Computed values

Formula, Symmetry, Case, experiment, Theory, Remark, Result
Y3NbO7, Cmcm, +1.6% biaxial strain parallel to (001), -, HSE06 hybrid DFT, -, maximum first-shell Nb–neighbour separation r_max 1.980 Å; perpendicular strain ε_⊥ along the (001) normal -0.938 %
CsGeO6Br, P312, -, -, vdW-DF3-opt2, -, CBM effective mass 0.67 m_0
Zn2SiO4-V, -, -3% biaxial strain parallel to (001), "unstrained Zn2SiO4 (willemite, R-3): band gap = 5.4 eV", HSE06 hybrid DFT, -, calculated E_g 4.28 eV
Ta3PdIr2, P4/mmm, -, -, GGA-PBEsol, -, lowest zone-center optical phonon frequency (negative if imaginary) 67.28 cm-1
BaPb3, R-3m, uniaxial strain ∥ [0001]: +2.25%, -, GGA-PBEsol, -, DOS near E_F (about ±0.4 eV) 0.503 states/eV per atom; uniaxial normal stress (compression negative) 1.288 GPa
VNiSi, P-62m, -, -, r2SCAN meta-GGA, not the ground state, DOS near E_F (about ±0.2 eV) 0.469 states/eV per atom; spin polarization near the Fermi level 10.47 %; isotropic shear modulus μ (Hill approximation) 121.7 GPa; polycrystalline Young's modulus (Hill) 301.9 GPa; highest spin magnetic moment among all atomic sites 1.294 Bohr magnetons; E − E(Pnma) -2.15 meV atom⁻¹
TiV2NbO8, P2/m, at 7.5 GPa, -, WC, -, net magnetization 0.25 μB/atom
FeGeOS, P4/nmm, -, -, DFT-LDA, -, net magnetization 0.86 μB/atom
MgTiFe4, F-43m, -, -, r²SCAN+rVV10, doubtful, atomic volume 13.5 Å³/atom
Ga4B3As7, R3m, -, -, r2SCAN meta-GGA, -, atomic volume 18.8 Å³/atom
Cd2Al3GaSe8, C2, -, -, PET-MAD-S 1.6 (machine-learned potential), -, compression modulus 38 GPa
TaNiPt, C2/m, pressurized to 4.5 GPa, -, MS2, "doubtful: the average over energy may be far from the value at the Fermi level itself, and can even change the other way", DOS near E_F (about ±0.4 eV) 0.463 states/eV per atom
CaIn2SiO6, Cc, -3.6% biaxial strain parallel to (001), -, r²SCAN0, -, calculated E_g 5.03 eV
ZrTiNi2Si2, P-4m2, -, -, N12, -, orientationally averaged effective hole mass (harmonic average) 0.964 m_0; isotropic shear modulus μ (Hill approximation) 87.65 GPa; polycrystalline Young's modulus (Hill) 224.1 GPa; stiffness matrix element C11 290.2 GPa; stiffness matrix element C12 107.5 GPa
Nb2W5, R-3m, -1% biaxial strain in the (11-20) plane, -, r2SCAN meta-GGA, -, atomic volume 16.3 Å³/atom
Cd2SnSe3S, Cm, +3.6% uniaxial strain along [001], -, r2SCAN meta-GGA, -, CBM effective mass 0.19 m_0
Au, Fm-3m, -1.2% uniaxial strain along [110], -, GGA-PBEsol, -, DOS near E_F (about ±0.2 eV) 0.283 states/eV per atom; ⟨v_F⟩ 13.43 10⁵ m/s
Y2Pd2In, P4/mbm, -, -, r2SCAN meta-GGA, -, DOS near E_F (about ±0.2 eV) 0.474 states/eV per atom
Fe3Ni4, R3, -, -, r2SCAN meta-GGA, -, E_form -0.04 eV per atom
face-centered cubic Ar, -, pressurized to 6 GPa, "Ar (solid, Fm-3m) at ambient pressure: electron mass = 0.45 m_e (from Wannier series of methyl iodide impurity, impurity absorption spectra)", SCAN, -, CBM effective mass 0.47 m_0
Y6GeTe3Se2, C2/m, -, -, MACE-MPA-0 (machine-learned potential), -, isotropic shear modulus μ (Hill approximation) 34.07 GPa; polycrystalline Young's modulus (Hill) 86.02 GPa; ν_VRH 0.262; polycrystalline longitudinal elastic wave velocity v_l 4.246 km s⁻¹; polycrystalline shear wave velocity 2.410 km s⁻¹; Debye temperature from elastic constants 265.8 K
NiPO4, I4_1/a, pressurized to 6 GPa, -, HISS, -, atomic volume 10.2 Å³/atom
inverse Heusler Mn2CoAl, F-43m, -, -, HSE06 hybrid DFT, doubtful, highest spin magnetic moment among all atomic sites 3.722 Bohr magnetons
MgZn5Se2Te4, P3m1, -2.4% biaxial strain in the (0001) plane, -, GGA-PBEsol, -, calculated lowest direct band-gap energy E_dir 0.590 eV